Simulation summary

Pd₄Au₃Sn (space group I4/mmm) by r²SCAN -> electronic density of states at the Fermi level N(EF) 0.37 per eV per atom
MnRu₅Ga₆ (space group Immm) by r²SCAN -> electronic density of states at the Fermi level N(EF) 0.27 per eV per atom
CaEuRh₂In₄ (space group Amm2) by r²SCAN -> electronic density of states at the Fermi level N(EF) 0.60 per eV per atom
CaCuAg (space group P6̄m2) by r²SCAN -> electronic density of states at the Fermi level N(EF) 0.37 per eV per atom
Pt₆ZnBi (space group P4/mmm) by r²SCAN -> electronic density of states at the Fermi level N(EF) 0.51 per eV per atom
Pd₄In₃Ga (space group R3) by r²SCAN -> electronic density of states at the Fermi level N(EF) 0.30 per eV per atom
Ba₂Pt₆BP (space group R3̄m) by r²SCAN -> electronic density of states at the Fermi level N(EF) 0.37 per eV per atom
CrNi₆In (space group P4/mmm) by r²SCAN -> electronic density of states at the Fermi level N(EF) 0.99 per eV per atom
YMg₂In (space group P4/mmm) by r²SCAN -> electronic density of states at the Fermi level N(EF) 0.50 per eV per atom
Cu3MnGa2Se6 (space group Fdd2) by r²SCAN -> electronic density of states at the Fermi level N(EF) 0.25 per eV per atom
Y₃Mg₃ZnAl₂ (space group P6̄2m) by r²SCAN -> electronic density of states at the Fermi level N(EF) 0.47 per eV per atom
Sc₃AgAu (space group Cmcm) by r²SCAN -> electronic density of states at the Fermi level N(EF) 0.73 per eV per atom
PdV₂Se₆ (space group C2/m) by r2SCAN+rVV10 -> electronic density of states at the Fermi level N(EF) 0.25 per eV per atom
Nb₂Fe₃Pt₄ (space group C2/m) by r²SCAN -> electronic density of states at the Fermi level N(EF) 0.60 per eV per atom
Zr₂TaNbGe₂ (space group Immm) by r²SCAN -> electronic density of states at the Fermi level N(EF) 0.43 per eV per atom
Sc₂TiIr₃ (space group P4/mmm) by r²SCAN -> electronic density of states at the Fermi level N(EF) 0.42 per eV per atom